Simulation summary

* Y13N15 (space group P4/mmm, no. 123): r²SCAN calculated minimum direct band gap 0.59 eV
* AgCd2GaSe2S2 (space group Cm): HSE06 calculated minimum direct band gap 0.98 eV, calculated electronic band gap E_g with SOC included 0.96 eV
* Sr2Nb2O7 (space group P2_1, no. 4): HSE06 calculated minimum direct band gap 4.30 eV [lab value: Sr2Nb2O7 (layered perovskite, Cmc21): band gap 3.9 eV]
* Al2Ge5O13 (space group P-1, no. 2): r2SCAN+rVV10 calculated minimum direct band gap 3.01 eV